Computed values

Indium on the magnesium site (In_{Mg}) in normal spinel magnesium aluminium oxide (substitution level 1/8) was studied in HSE (remark: doubtful: it includes the strain energy of another functional's geometry), where its ΔE_sub equals 5.87 eV.

The (110) surface of RhPtGe (F-43m) (4.1 Å film) was studied in MS-PBEl, where its computed electronic band gap equals 0.00 eV.